DFT results

Compound; Symmetry; Functional; Energy spacing of the two uppermost valence bands [eV]
orthorhombic calcium aluminum antimonide (Ca3AlSb3); No. 62; r²SCAN+rVV10; 0.00
monoclinic NO2F; No. 14; r²SCAN+rVV10; 0.00
SmBrClF; R3m; r²SCAN+rVV10; 0.00
trigonal bismuth gallium vanadium oxide (BiGaV2O8); No. 164; r2SCAN meta-GGA; 0.32
monoclinic sodium lithium barium bromide (NaLiBa2Br6); No. 14; r²SCAN+rVV10; 0.00
TlPbO(AsO4); C2/c; r2SCAN meta-GGA; 0.00
orthorhombic potassium bismuth cadmium fluoride (KBiCd2F8); No. 47; r2SCAN meta-GGA; 0.41
monoclinic calcium zinc antimonide (Ca2Zn2Sb3); No. 12; r²SCAN+rVV10; 0.18
orthorhombic ordered TlI0.25Br0.75; No. 65; r²SCAN+rVV10; 0.06
monoclinic C8H8S4; No. 14; r²SCAN+rVV10; 0.00
monoclinic lithium lanthanum tantalum oxide (LiLa2TaO6); No. 14; r2SCAN meta-GGA; 0.00
triclinic TlC3H2S; No. 2; r2SCAN meta-GGA; 0.02
Cd3In2S6; R3; r²SCAN+rVV10; 0.00
trigonal Y2CBr2; No. 164; r²SCAN+rVV10; 0.00
monoclinic Sr6Sb2AsP; No. 14; r²SCAN+rVV10; 0.02
rhombohedral Cu3TeS3F; No. 160; r2SCAN meta-GGA; 0.32